RPBE on r²SCAN geometries predicts that Zn interstitial migration in niobium(IV) carbide (NbC) in Fm-3m, no. 225 (remark: not checked against measurements; the ideal crystal is unstable in this method) has a migration energy for three-dimensional diffusion of 2.07 eV and a highest saddle-point energy along the Zn diffusion path relative to bulk Zn of 9.16 eV.
HSE06 (partly with r²SCAN force constants) + T-matrix and Boltzmann transport predicts that Mg at an interstitial site in monoclinic hafnium dioxide in P2<sub>1</sub>/c, no. 14 (charge state +2, free-carrier scattering neglected, directionally averaged) (remark: the same calculation in r2SCAN missed its lab check on dopants that give free carriers; the defect's scattering is probably a little low; the host's anharmonic force constants fit less well than usual) has a defect concentration n<sub>d</sub> that lowers κ<sub>L</sub> by 10% at room temperature of 4.7e+19 cm^-3 and a defect concentration n<sub>d</sub> that lowers κ<sub>L</sub> by 50% at room temperature of 7.9e+20 cm^-3.
rev-vdW-DF2 gives the band of the Ga-O stretch of O bonded to Ga and Si (one mode per cell) at the reacting site after the step O-SiH2(NHtBu)* + H2O → O-SiH2(OH)* + tBuNH2 (earlier: SiH2(NHtBu)2 binds at O-H and loses NHtBu as tBuNH2) on a-InGaZnO<sub>4</sub> surface at a coverage of 6.9 OH/nm² (computational cell 1.2 nm² in area) (remark: one small patch, and a learned potential made the glass; the product may have lower forms) a d<sub>avg</sub> of the bonds involved in the stretching mode of 1.815 Å.
harmonic transition-state theory on r²SCAN+rVV10//rev-vdW-DF2 predicts that the reaction Ta((CH3)3CN)(N(CH3)2)3(NH3)* → Ta((CH3)3CN)(HN(CH3)2)(N(CH3)2)2(NH2)* on N-terminated ε-TaN(10-11) (remark: the same calculation in rev-vdW-DF2 missed its lab check on barriers; a pose with a barely broken bond is lower; further bonds break past the saddle) has a base-10 logarithm of the forward reaction rate constant in s⁻¹ at 200 °C of 4.3, a base-10 logarithm of the forward reaction rate constant in s⁻¹ at 300 °C of 6.0 and a base-10 logarithm of the forward reaction rate constant in s⁻¹ at 400 °C of 7.2.
r2SCAN meta-GGA gives C at a vacancy trap on the N sublattice of divanadium nitride (V<sub>2</sub>N) in P-31m, no. 162 (most stable of the nonequivalent N vacancy sites, C neighboring 6 V) a minimum C-V distance of 2.00 Å and an off-center displacement of C from the vacancy at the nearest ideal N site of 0.00 Å.
r2SCAN meta-GGA predicts that an O atom (bonded to 2 Ga and 1 Zn; 3.27 Å from the defect) at interstitial H (charge +1; as a hydroxyl; nearest metals In at 2.6 Å, Zn at 2.7 Å, In at 2.7 Å, Ga at 2.7 Å and In at 3.0 Å) in amorphous In-Ga-Zn oxide (In:Ga:Zn = 2:1:2) (remark: not checked against measurements; a learned potential made the glass; without the cell's charged background, about 0.2 eV higher per unit of positive charge; with the core hole its sign may differ) has an initial-state contribution to the O 1s binding energy shift from the average over O atoms in the defect-free film of 0.31 eV and a defect-induced initial-state shift in the O 1s binding energy of the same atom of 0.03 eV.
PBEsol on r²SCAN geometries gives Si_Hf in a-Hf<sub>41</sub>Si<sub>11</sub>N<sub>48</sub> (sample mean, one value per site) (remark: not checked against measurements; a learned potential made the glass) a ΔE<sub>sub</sub>, reference: bulk Si, bulk Hf of 2.65 eV.
DFT (PBEsol) gives O interstitial migration in cubic cadmium telluride (path: the lowest for long-range travel, charge 0) (remark: a rival form or path lies close; not checked against measurements) a minimum eigenvalue of ΔP<sub>ij</sub> = P<sub>ij</sub>(saddle) − ⟨P<sub>ij</sub>(ground state)⟩, averaged over orientations, P being the elastic dipole tensor (positive for expansion) of -2.1 eV, a middle principal value of the elastic dipole difference between the transition state and the orientational average of the ground state, positive for expansion of -0.9 eV and a highest principal value of the activation elastic dipole tensor (saddle point minus orientation-averaged ground state, positive for expansion) of 0.8 eV.
HISS gives a Ge dangling bond (backed by two Ge and one Si) near the interface of SiO2 on relaxed Si0.25Ge0.75(001) (0.5 Å into the Si0.25Ge0.75 from interface 2, total charge 0, reaction: Ge• + H2O → Ge-OH + H) (remark: one path at one site in one model; the released atom ends up bonded, not free; an end point may not be fully relaxed; more than one step, with one saddle converged; not checked against measurements) a forward barrier height of 2.05 eV.
rev-vdW-DF2 gives a parallel bilayer of Bi2Te3 in AbCaB AbCaB stacking (stacking notation starts at the bottom, capitals mark anions) (remark: not checked against measurements) a VBM relative to the vacuum level above of -5.294 eV and a conduction-band minimum (CBM) measured from the upper-surface vacuum level of -4.604 eV.
r²SCAN + transition-state theory with a kT/h prefactor predicts that a Si dangling bond (backed by two O and one Si) near the interface of SiO2 on Si(111) (1.4 Å into the amorphous SiO2 from interface 1, total charge 0, reaction: Si-H → bare Si + H in a nearby bond) (remark: one path at one site in one model; the same calculation in HSE06 missed its lab check) has a log10 of the ZPE-corrected forward rate constant in s⁻¹ at 125 °C of -28.8 and a log10 of the ZPE-corrected forward rate constant in s⁻¹ at 400 °C of -11.5.
G0W0@ωB97X-D3(BJ)//ωB97X-D3(BJ) predicts that gaseous IrHF2 (name: difluorohydridoiridium) (remark: not checked against measurements) has a binding energy of the occupied level numbered 7 from the HOMO, degenerate sets counted once of 14.7 eV, a binding energy of the occupied level numbered 8 from the HOMO, degenerate sets counted once of 14.9 eV, a binding energy of the occupied level numbered 9 from the HOMO, degenerate sets counted once of 15.2 eV, a binding energy of the occupied level numbered 10 from the HOMO, degenerate sets counted once of 15.5 eV, a binding energy of the occupied level numbered 11 from the HOMO, degenerate sets counted once of 15.6 eV and a binding energy of the occupied level numbered 12 from the HOMO, degenerate sets counted once of 16.8 eV.
optB88-vdW on rev-vdW-DF2 geometries predicts that an ordered monolayer of the alkyne C10H18 (R-C≡CH → RCC* + ½ H2, R = octyl) on clean Ir(111) (5.24 molecules per square nanometre, with 1 in the computational cell) (remark: not checked against measurements; noisy by about 0.05 eV) has a work function Φ of the uncoated substrate of 5.77 eV.
HSE06 hybrid DFT predicts that substitutional Sr on the Zr site complexed with substitutional N on the O site in monoclinic zirconium oxide in P2<sub>1</sub>/c, no. 14 (charge +2, spin 1/2, on the O site with 3 Zr at a mean 2.09 Å, about C1 symmetry, nucleus: N with 2 O at 1.34 to 1.36 Å and 2 Zr at 2.41 to 2.63 Å, part of the defect and with the most spin) has a local p-channel spin population (PAW-sphere projection) of 0.470 electrons.
r2SCAN meta-GGA predicts that a Ga atom (bonded to 5 O; to 4 O without the defect; 2.43 Å from the defect) at an O vacancy holding two H (charge +2; as one H on metal and a hydroxyl; the missing O was bonded to 2 Ga and 1 Zn; nearest metals Ga at 1.5 Å, Zn at 2.4 Å, Ga at 2.5 Å, Zn at 3.1 Å and Zn at 3.3 Å) in a-GaZnO (Ga:Zn = 1:1) (remark: such values missed their lab check; a learned potential made the glass) has a gallium-71 quadrupolar coupling C_Q of -27.2 MHz and a η<sub>Q</sub> of 0.11.
ωB97M-V/SMD//B3LYP-D4 gives the first transition state in the aqueous cleavage of the Si-O bond of Si(OH)2-O in the ring Si(OH)2O(SiH2O)3 (a cluster model of SiO2) by H2PO4⁻ (3 further explicit waters, etchant at 1 mol/L, associative path; at this point: Si-O forms) a Wiberg bond index of the Si–O bond to the leaving group of 0.69, a q<sub>IAO</sub>(central Si) of 1.90 e, an IAO partial charge of the leaving oxygen atom of -1.00 e and a Si-O WBO (bond being formed) of 0.22.
RPBE//rev-vdW-DF2 gives Rh(EtCp)(chd) adsorbed on Rh(211) precovered with 7.3 CO per nm² (1.78 nm² cell, chd: 1,3-cyclohexadiene) (remark: the same calculation in rev-vdW-DF2 missed its lab check on clean surfaces) an adsorption energy, with more negative values meaning stronger binding of 0.96 eV.
optB86b-vdW on r²SCAN geometries gives Os diffusion by exchange with a vacancy in titanium disilicide (TiSi<sub>2</sub>) in Fddd, no. 70 (on the Ti sublattice, in a pair with one Ti vacancy, cell setting with a < b < c) (remark: not checked against measurements) a vacancy–solute binding energy, positive for attraction of 0.36 eV.
RPBE on r²SCAN+rVV10 geometries gives a shorted capacitor of wurtzite Al0.67Sc0.33N (0001) between Mo(110) electrodes (8 cation planes thick, ordered alloy with zigzag chains of the rarer cation, bcc Mo strained to fit the film, single domain, with 1/3 F added for each outermost cation at its top interface, polarized away from the top interface) (remark: not checked against measurements; an interface reacted) an out-of-plane electric field E<sub>z</sub> inside the film (negative if antiparallel to P) of 1.6 MV/cm.
HSE06 hybrid DFT gives substitutional Ga on the Hf site complexed with substitutional C on the O site in ordered Hf<sub>0.5</sub>Zr<sub>0.5</sub>O<sub>2</sub> in Pc, no. 7 (ordered alloy, ground-state structure in each charge state) (remark: not checked against measurements) a relaxation volume (charge state -3, electron reservoir at the VBM) of 9.8 Å3, a charge-state -3 relaxation volume, Fermi level pinned to the conduction band edge of 4.6 Å3, a dE_f/dε_∥ ((001) biaxial strain, tension positive, charge state -3, E<sub>F</sub> = E<sub>VBM</sub>) of -133 meV/% and a dE_f/dε (uniaxial stress ∥ [100], tensile ε > 0, q = -3, E<sub>F</sub> = E<sub>VBM</sub>) of 33 meV/%.
RPBE//rev-vdW-DF2 predicts that the reaction MoH2(EtCp)2* → MoH2(cyclo[C(CHCH3)CHCHCHCH])(EtCp)* + H* on Mo(110) precovered with 9.1 H per nm² (1.75 nm² cell) (remark: an adsorbate's ring lies on the surface, and has nearly left its metal) has a forward activation barrier from the adsorbed reactant of 0.92 eV.
rev-vdW-DF2 gives solid W(C14H25N2)2O2 (C14H25N2 has SMILES CC(=NC1CCCCC1)[N-]C1CCCCC1) (molecular crystal, space group Pna21, 4 formula units per primitive cell, hypothetical packing copied from the Mo analogue) an average length of the W–O bonds of 1.753 Å, an average length of the W–N bonds of 2.197 Å, a minimum intermolecular O–H distance of 2.14 Å, a shortest intermolecular d(H···H) of 1.99 Å, a minimum intermolecular N–H distance of 2.61 Å and a minimum intermolecular W–C distance of 4.17 Å.
rev-vdW-DF2 gives titanium substituting for nickel at the coincidence interface of NiAl(110) with two graphene layers (one solute in every 1.04 nm², 9:20 surface cells coincident, 30° twist, graphene lattice strained by 0.8% and -1.2%) (remark: the same calculation in r2SCAN missed its lab check; an idealized interface, with no sites tried inside the graphene) a segregation-induced change in the ideal work of separation per solute atom left on the graphene side (Rice-Wang, negative = embrittling) of 4.08 eV.
r²SCAN+rVV10 predicts that the reaction In(OiPr)* + iPrOH(g) → In(OiPr)2* + H* (on O) at a top In atom (originally bonded to 5 O) on bare bixbyite In2O3(111) (1.78 nm² cell) (remark: not checked against measurements; a state may be metastable) has a reaction energy of the ligand's uptake of -0.99 eV.
r2SCAN meta-GGA predicts that Mg at the Mo(110)/TiN(001) coincidence interface (most open Mo site, solute density 1/0.84 nm⁻², coincidence cell 12:10, twist 26.2°, ε(TiN) = -1.9%, -4.1%) (remark: not checked against measurements; an idealized interface, with no sites tried inside the TiN) has a solute segregation energy, referenced to a substitutional site in bulk Mo (negative values favour segregation) of -0.56 eV.
transition-state theory on RPBE//r²SCAN+rVV10 predicts that the etch step (*O)SiF3 + H(g) → *O• + SiHF3(g) (H• breaking the last Si-O back bond, from the Si side; once the site has reacted with 1 HF) on SiO<sub>2</sub>(0001) (α-quartz, 9.7 geminal SiOH/nm²) (simulation box with 1.44 nm² in-plane area) (remark: r2SCAN+rVV10 missed its lab check on barriers; a lower path may exist; semilocal DFT tends to lower or remove radicals' barriers) has a log10 of the reaction rate per free site in s⁻¹ from the gas phase at 1 Torr and 25 °C of -18.9, a log10 of the reaction rate per free site in s⁻¹ from the gas phase at 1 Torr and 250 °C of -8.6 and a log10 of the reaction rate per free site in s⁻¹ from the gas phase at 1 Torr and 600 °C of -3.2.
ωB97M-V/SMD//B3LYP-D4 with no outer waters gives the aqueous conversion of [Ce(H2PO4)2(H2O)6]⁺ (square antiprismatic, doublet, ligand bound by 2 phosphoryl O, protonated at phosphoryl O ×4) to [Ce(H2PO4)2(H2O)5]⁺ (pentagonal bipyramidal, doublet, ligand bound by 2 phosphoryl O, protonated at phosphoryl O ×4) (balanced by liquid water; ligand, in any protonation state: phosphate) (remark: not checked against measurements) a standard Gibbs energy difference (products − reactants) at 25 °C of 20.0 kJ mol⁻¹.
PBEsol on HSE06 geometries gives Al on Ga's site next to Ca on Ga's site in β-Ga2O3 in C2/m (charge +1, spin 1, on the Ga site with 6 O at a mean 2.00 Å and the Ga site with 6 O at a mean 2.00 Å, about C1 symmetry, nucleus: Ca with 6 O at 2.12 to 2.31 Å, part of the defect, 2.31 Å from the atom with the most spin) (remark: the isotropic part lacks core polarization) an a<sub>iso</sub> for calcium-43 of 2.14 MHz and an anisotropic ⁴³Ca hyperfine constant b (A∥ = a + 2b) of -0.12 MHz.
r²SCAN+rVV10 gives NH<sub>2</sub>/graphite(0001) (molecularly adsorbed at 0.77 per nm²) a Bader charge on the adsorbate (net, positive for electron loss) of -0.01 e, a ΔΦ of 0.05 eV and an absolute value of the Hirshfeld magnetic moment on the adsorbate of 0.95 μ_B.
r2SCAN meta-GGA predicts that barium fluoride (BaF<sub>2</sub>) in Fm-3m, no. 225 (C1 (fluorite) structure, fully relaxed tensile deformation in the [110] direction) (remark: not checked against measurements; in r2SCAN an instability sets in before the peak) has an ε<sub>eng</sub> at peak tensile stress of 25 %.
r2SCAN meta-GGA gives an O atom (bonded to 4 Zn; 3.82 Å from the defect) at an O vacancy with one H 2.5 Å away (charge -1; as H on metal; the missing O was bonded to 1 In and 3 Zn; the metals nearest to the vacant site are In at 1.6 Å, Zn at 1.8 Å, Zn at 1.8 Å, Zn at 2.1 Å and In at 3.4 Å) in a-InZnO (In:Zn = 1:2) (remark: not checked against measurements; a learned potential made the glass; it may ionize in a larger cell; metals trap two of the electrons, and in HSE06 such forms are almost never as stable as charge +1; without the cell's charged background, about 0.2 eV higher per unit of positive charge; with the core hole its sign may differ) an initial-state contribution to the O 1s binding energy shift from the average over O atoms in the defect-free film of 0.30 eV and a defect-induced initial-state shift in the O 1s binding energy of the same atom of -0.10 eV.
r2SCAN meta-GGA gives Sn_i in amorphous Mo<sub>2</sub>C (initial guess: largest voids, structure relaxed, mean across sites) (remark: this method missed its lab check; a learned potential made the glass; single hops understate the barrier to diffusion) a migration barrier of the lowest-energy single hop, relative to its starting site of 1.94 eV and a saddle-point solution energy of the lowest-barrier hop vs. bulk Sn of 4.14 eV.